Compound & Space group & System & Method & Shortest In-As distance (among the unstrained crystal's neighbours, at the highest stress) [Å] & Longest In-As distance (among the unstrained crystal's neighbours, at the highest stress) [Å] \\
\hline
cubic indium arsenide (InAs) & F-43m & uniaxial tension along [111] superimposed on a constant hydrostatic tensile stress of 2 GPa, other stress components relaxed, stress and strain relative to the hydrostatic state & DFT-r2SCAN & 2.7 & 3.04 \\